Task: estimate the PBEsol on r2SCAN geometries result for Cd diffusing by the vacancy mechanism in AlCTa<sub>2</sub> (P6<sub>3</sub>/mmc) (substituting for Al, as a complex with a vacant Al site) (remark: the same calculation in r2SCAN missed its lab check; diffusion in real samples may be far faster).
Answer: equilibrium-vacancy diffusion activation energy with μ_Al set to bulk Al 3.74 eV

Q: What does ωB97X-D3(BJ) give for gaseous Ti(CH3)2I2?
A: The dipole moment μ is 2.05 D.

Task: estimate the ωB97M-V//ωB97X-D3(BJ) result for the gas-phase reaction Hf(CH<sub>3</sub>O)<sub>4</sub> + CH<sub>3</sub>SH → Hf(CH<sub>3</sub>O)<sub>3</sub>(CH<sub>3</sub>S) + CH<sub>3</sub>OH (remark: this method missed its lab check on activation energies; the saddle lies below the separated products).
Answer: 298 K activation enthalpy for the singlet channel measured from the separated-reactant asymptote 16.0 kJ mol⁻¹

Task: estimate the HSE06 result for the vacancy–F complex (V<sub>O</sub>–F<sub>O</sub>) in ferroelectric orthorhombic HfO<sub>2</sub> (charge 0, spin 1/2, on the O site with 3 Hf at a mean 2.10 Å and the O site with 4 Hf at a mean 2.18 Å, about C1 symmetry, nucleus: Hf with 6 O at 2.03 to 2.23 Å, 3.35 Å from the atom with the most spin) (remark: the electron may be partly the host's own).
Answer: atomic spin population (Voronoi partitioning) 0.133 electrons, s-orbital spin population in the atom's PAW sphere 0.002 electrons, site-projected net spin of p character (PAW sphere) 0.004 electrons and d contribution to the site's PAW-sphere spin magnetisation 0.074 electrons

Q: What does r2SCAN-D4/SMD//B3LYP-D4 give for S(O)<sub>2</sub>(OH)(OOH) + SiH<sub>2</sub>(OH)(GeH<sub>3</sub>) → H<sub>2</sub>SO<sub>4</sub> + SiH<sub>2</sub>(OH)(OGeH<sub>3</sub>) (in water) (undissociated solutes at 1 mol L⁻¹ in pure water, no explicit solvent molecules) (remark: checked against only a few measurements)?
A: The Gibbs free energy change for the reaction at 25 °C is -465.8 kJ mol⁻¹.

Q: What does DD-PBE0 give for chlorine substituting for oxygen in amorphous gallium zinc oxide with Ga:Zn = 1:2 (O site, originally CN = 3 with r(O–Ga) = 1.86, 1.88 Å and r(O–Zn) = 1.96 Å) (remark: a learned potential made the glass; not checked against measurements; one site in one model; includes a lasting rearrangement of the glass)?
A: The O-vacancy filling reaction energy vs. ½Cl<sub>2</sub> (q<sub>empty</sub> = 0, q<sub>filled</sub> = +1, E<sub>F</sub> at CBM, favorable below zero) is -1.32 eV and the O-vacancy filling reaction energy vs. ½Cl<sub>2</sub> (q<sub>empty</sub> = +2, q<sub>filled</sub> = +1, E<sub>F</sub> at CBM, favorable below zero) is -3.42 eV.

Task: estimate the r2SCAN-D4//ωB97X-D3(BJ) result for the gas-phase dissociative electron attachment e⁻ + YCp2Br → YCpBr⁻ + Cp (remark: not checked against measurements).
Answer: 0 K thermochemical limit for the reaction 3.49 eV

Task: estimate the harmonic transition-state theory on optB88-vdW//rev-vdW-DF2 result for the reaction AlH(CH3)2* → Al(CH3)2* + H* on Al-terminated NiAl(100) (remark: the same calculation in rev-vdW-DF2 missed its lab check on barriers).
Answer: lg(k<sub>fwd</sub>/s⁻¹) at 200 °C 9.4, lg(k<sub>fwd</sub>/s⁻¹) at 300 °C 10.1, lg(k<sub>fwd</sub>/s⁻¹) at 400 °C 10.6, log10 of the reverse rate constant in s⁻¹ at 300 °C, per site at unit coverages 8.5 and log10 of the reactive sticking coefficient at 300 °C 0.0

Q: What does ωB97M-V/SMD//B3LYP-D4 with no outer waters give for aqueous [Ru(C2H3O2)(OH)(H2O)4] (octahedral, singlet, ligand bound by 1 carboxyl O; ligand, in any protonation state: acetate)?
A: The Wiberg bond order of the Ru–O(carboxyl) bond is 0.35, the Ru–OH Wiberg bond index is 0.44, the lowest Ru–O(H2O) WBI is 0.24 and the highest WBI among the Ru–H2O bonds is 0.28.

Task: estimate the HSE06 result for the N–Ga complex (N<sub>i</sub>–Ga<sub>Al</sub>) in AlN (lowest-energy configuration for each charge state) (remark: not checked against measurements).
Answer: change in charged-state formation energy at E<sub>F</sub> = VBM, q = +1, hydrostatic ΔV/V = -1.5% 272 meV, change in charged-state formation energy at E<sub>F</sub> = VBM, q = +1, hydrostatic ΔV/V = +1.5% -263 meV, formation enthalpy change of the defect in charge state +1 with -2% equibiaxial strain in the (001) plane, Fermi energy at the valence-band edge 338 meV, formation enthalpy change of the defect in charge state +1 with +2% equibiaxial strain in the (001) plane, Fermi energy at the valence-band edge -335 meV, change in defect formation energy at -1% strain under uniaxial stress along [100] for charge state +1, most favorable orientation, Fermi level at the VBM 14 meV and change in defect formation energy at +1% strain under uniaxial stress along [100] for charge state +1, most favorable orientation, Fermi level at the VBM -79 meV

Task: estimate the r2SCAN+rVV10//rev-vdW-DF2 result for the reaction CHCCHCCHO* → CHCCHCCH* + O* on Rh(100) (remark: not checked against measurements).
Answer: surface reaction energy ΔE, each adsorbate in its own cell 0.18 eV

Task: estimate the PBEsol on HSE06 geometries result for a Mg substitutional on B in hexagonal BN (at the measured lattice, charge +1, spin 1, about C3v symmetry, nucleus: Mg with 4 N at 1.99 to 2.11 Å, part of the defect, 1.99 Å from the atom with the most spin).
Answer: ²⁵Mg quadrupolar coupling constant C<sub>Q</sub> -10.4 MHz and atomic spin population (Voronoi partitioning) 0.005 electrons

Task: estimate the rev-vdW-DF2 result for an ordered monolayer of the alcohol C18H38O (R-OH → RO* + ½ H2, R = octadecyl) on clean Au(111) single-crystal surface (Γ = 3.92 molecules nm⁻², 2/cell) (remark: this kind of calculation missed its lab check; without the herringbone reconstruction).
Answer: film thickness from the topmost atom of the uncoated substrate to the topmost atom of the monolayer, ignoring hydrogen 17.1 Å

Q: What does TASK on r2SCAN geometries give for Mg-substituted cubic BN (F-43m) ([Mg] = 2.7×10²¹ cm⁻³, 3.12% of B sites) (neutral dopants on a regular lattice, r2SCAN cell of the dopant-free crystal, SOC off) (remark: not checked against measurements; its carriers are neither clearly free nor bound)?
A: The M<sub>tot</sub> per dopant is 0.85 μB, the magnetic moment of the magnesium atom is 0.02 μB and the magnetization on the sites adjacent to Mg is 0.32 μB.

Task: estimate the TASK result for Al on Zr's site near the interface of amorphous ZrO2 on amorphous Al2O3 (4.7 Å into the amorphous ZrO2 from interface 1, at a site bonded to 6 O) (remark: one site in one model; a metastable level in HSE06; the glass itself may hold the carrier; involves a charge at which the stack's own anions bond to each other; not converged with the cell's size; the same calculation in HSE06 missed its lab check).
Answer: (+1/0) charge transition level above the a-ZrO<sub>2</sub> VBM 0.42 eV

Task: estimate the TASK on r2SCAN geometries result for Nb-doped InGaZnO<sub>4</sub> (R3m, 4% of Ga sites, 4.9×10²⁰ cm⁻³) (crystalline, Ga and Zn in distinct layers, ordered neutral dopants, lattice constants fixed at pristine r2SCAN values, dopant site symmetry m, SOC neglected) (remark: the same calculation in HSE06 missed its lab check).
Answer: free-carrier optical mass for light polarised along c (rigid-band host, equal electron concentration) 0.444 m0 and m*<sub>opt</sub> ⊥ c (undoped host, rigid bands, same n) 0.415 m0